Calculated properties

crystal & symmetry & system & functional & remark & result \\
\hline
Sr2AlNbO6 & Fm-3m & Zn substituting for Al, 1 in 4 & r2SCAN & - & a-axis length 7.825 angstrom; avg. dopant–NN distance (6 neighbors) 1.986 angstrom; relative variation of the volume per atom 1.450 % \\
Zr5Ti3N8 & P2/m & neutral Ti vacancy (site 3 of 3), 32-atom cell, from the pure elements & r2SCAN+D3(BJ)-ATM & - & formation energy E$_f$ 3.49 eV \\
Hf2Co3Si4 & P21/c & (001) surface, 4.8 Å film & r2SCAN & - & nearest-neighbor distance averaged over all atoms 2.318 angstrom; z$_{max}$ − z$_{min}$ of the slab's atomic positions 4.071 angstrom; minimum nearest-neighbour distance 2.180 angstrom \\
B$_2$Nb$_3$ & P4/mbm, No. 127 & - & SCAN & - & near-Fermi-level density of states (DOS, window half-width ≈ 0.4 eV) 0.293 states/eV per atom \\
As$_4$Sc$_5$Se & Immm, No. 71 & (010)-oriented surface, 10.8-Å-thick slab & PBEsol & - & E$_{vac}$ − E$_F$ 3.90 eV \\
ScV2B6 & P6/mmm & (10-10) surface, 18.1 Å film & PBEsol & - & near-Fermi-level density of states (DOS, window half-width ≈ 0.2 eV) 0.293 states/eV per atom \\
La2TaNbO8 & P2 & P substituting for O (site 1 of 4), 12.5% P & DD-r2SCANH & - & theoretical largest spacing between adjacent energy levels near the Fermi level 2.225 eV; theoretical energy gap between occupied and unoccupied states 2.225 eV; net magnetic moment of the simulation cell (spin only) 1 μB; maximum local spin moment 0.316 μB \\
Hf$_3$Ir$_2$Mn & P4/mmm, No. 123 & (110)-oriented surface, 6.9-Å-thick slab & r2SCAN+rVV10 & doubtful: it includes the strain energy of another functional's geometry & surface energy per unit area 2.08 J/m² \\
In$_2$N$_4$ScY & P4mm, No. 99 & (110)-oriented surface, 7.0-Å-thick slab & HSE06 & - & theoretical minimum vertical band gap 1.736 eV \\
CMoW & P$\bar{3}$m1, No. 164 & (10$\bar{1}$0)-oriented surface, 7.9-Å-thick slab & PBEsol & - & E$_{vac}$ − E$_F$ 3.87 eV \\
IrMoRe$_2$Ta$_4$ & Pmmm, No. 47 & - & LDA & doubtful: the cell and its end members may not have kept one structure & alloy formation enthalpy from the Pmmm parent compounds Ta$_4$Mo$_3$Ir and Ta$_4$Re$_3$Ir -17.01 meV/atom \\
ZrRuAl & P31m & - & r2SCAN & - & a-axis length 7.289 angstrom; c-axis lattice parameter 3.322 angstrom \\
KO$_2$Tl & R$\bar{3}$m, No. 166 & (11$\bar{2}$0)-oriented surface, 6.9-Å-thick slab & HSE06 & - & surface energy per unit area 0.50 J/m² \\
O$_6$ScY$_3$ & R$\bar{3}$, No. 148 & arsenic-for-scandium substitution (site 1 of 2), 1-in-4 replacement & HSE06 & - & theoretical largest spacing between adjacent energy levels near the Fermi level 4.165 eV; theoretical energy gap between occupied and unoccupied states 4.165 eV \\
Al$_5$Cu$_7$Zr & Cm, No. 8 & neutral aluminum vacancy defect (next to 4 Al, 6 Cu and 2 Zr), 26-site supercell, all Δμ = 0 relative to the elemental phases & r2SCAN-L & doubtful: it includes the strain energy of another functional's geometry & formation energy E$_f$ 2.17 eV \\
BiTaO$_4$ (bismuth tantalate) & P$\bar{1}$, No. 2 & zirconium-for-bismuth substitution (site 2 of 2), 1-in-4 replacement & r2SCAN+D3(BJ)-ATM & - & substitution energy E$_{sub}$ -4.23 eV \\